| Compound | Symmetry | Case | Functional | Result |
|---|---|---|---|---|
| monoclinic Mg8FePt11Pd8 | Cm | - | HISS | density of states N(E) averaged over approximately E_F ± 0.4 eV 0.323 states/eV per atom; DOS spin polarization near E_F -5.01 %; largest atomic spin magnetic moment 3.601 μ_B |
| tetragonal Cu2Sn | P4/nmm | Cd at the Sn position (Cd_{Sn}), 1 in 8 | HSE06 hybrid DFT | density of states N(E) averaged over approximately E_F ± 0.4 eV 0.267 states/eV per atom |
| cubic Ca3InO | Pm-3m | neutral O vacancy (V_{O}), 35-atom cell | HISS | density of states N(E) averaged over approximately E_F ± 0.4 eV 0.477 states/eV per atom |
| CoFe | P-6m2 | neutral Fe vacancy, 36-atom cell | r2SCAN+rVV10 | density of states N(E) averaged over approximately E_F ± 0.4 eV 0.940 states/eV per atom; DOS spin polarization near E_F -71.48 %; net spin magnetisation per cell 79.1 μ_B; largest atomic spin magnetic moment 2.853 μ_B |